Simulation summary

We ran PBEsol on a (100)-oriented TiCrSi2 surface in Imm2 (film 7.4 angstroms in thickness) (remark: doubtful) and found that its calculated energy gap is 0.0 eV.
We ran HSE06@PBE on a (11-20)-oriented ordered Cd0.5Zn0.5Se surface in R3m (film 4.1 angstroms in thickness) and found that its ionisation energy is 6.4 eV.
When a (11-20)-oriented MgSnN2 surface in P3m1 (film 6.9 angstroms in thickness) is calculated with vdW-DF2, the ionisation energy is 5.4 eV.
When a (010)-oriented E-phase TiNiSi surface (film 5.5 angstroms in thickness) is calculated with PBE, the vacuum work function is 4.4 eV.
When a (010)-oriented M'-YTaO4 surface in P2/c (film 16.6 angstroms in thickness) is calculated with PBE, the E_vac − E_CBM is 3.4 eV.
As measured, ZrO2 (phase not stated) has an electron affinity of 2.4 eV. When a (001)-oriented rutile-type ZrO2 surface (film 8.2 angstroms in thickness) is calculated with PBEsol, the E_vac − E_CBM is 2.3 eV.
Experiment gives bulk GaP (F-43m) a band gap of 2.27 eV. We ran HSE06@PBE on a (110)-oriented 3C-GaP surface (film 3.8 angstroms in thickness) and found that its calculated energy gap is 2.6 eV.
We ran PBEsol on the (010) surface of Pb3Sn2S5 in C2/m (8.8 Å film) and found that its ionisation energy is 4.1 eV.
When a (11-20)-oriented Y3AlN4 surface in R-3m (film 6.7 angstroms in thickness) is calculated with PBEsol, the ⟨dNN⟩ is 2.087 Å, the film thickness (nucleus to nucleus) is 5.165 Å and the closest atom–atom distance is 1.849 Å.
When Te substituting for Br in SiPBr in Ima2 (1 in 10) is calculated with PBE+D3(BJ), the substitutional energy is 1.2 eV.
We ran LDA on a free-standing 2D crystal of YZrCl2 in R3m (thickness of 2 layers) and found that its D(E) averaged from about 0.2 eV below to about 0.2 eV above EF is 0.946 states/eV per atom.
We ran PBE on ordered W0.5Mo0.5N in Imm2 and found that its lattice parameter a is 2.874 Å, its b-axis lattice constant is 5.756 Å, its c-axis lattice parameter is 4.977 Å, its crystal density is 12.42 g/cm3, its ⟨dNN⟩ is 2.174 Å and its closest atom–atom distance is 2.173 Å.